Simulation summary

Ni2S2Tl [I4/mmm, No. 139], (101)-oriented surface, 3.6 Å film / PBEsol / work function 4.64 eV